Simulation summary

According to r2SCAN+U, orthorhombic CrF3 (Imma, No. 74) has a volume of 12.5 Å³ per atom. At the r2SCAN+U level, rhombohedral Ba4Mo2ReO12 (R-3m, No. 166) shows a largest atomic moment of 1.14 μB, a magnetisation of 0.00 T and a lead of parallel spins over the best other order of -124.5 meV per magnetic atom. According to r2SCAN, the (106) surface of Y2Fe3CoSi4 (P4/nmm) has a surface energy of 1.64 J/m². At the HSE06 level, triclinic Rb7TlGe7SiTe12 (P1, No. 1) shows a theoretical least direct gap of 1.73 eV and a theoretical band gap with spin-orbit coupling of 1.62 eV.